With HSE06, we obtain for Li12Ta3BiO16 (R3m, No. 160) an enthalpy of formation of -2.3 eV/atom.

Calculations on Hf2Co3Si4 (P21/c, No. 14) with HSE06 (remark: doubtful: it includes the strain energy of another functional's geometry) yield an enthalpy of formation of -0.6 eV/atom.

Calculations on Ta3Mo (P4/nmm, No. 129) with LDA (remark: doubtful: it includes the strain energy of another functional's geometry) yield an enthalpy of formation of -0.1 eV/atom.

With HSE06, we obtain for CuCdAlS3 (Cm, No. 8) an enthalpy of formation of -0.9 eV/atom.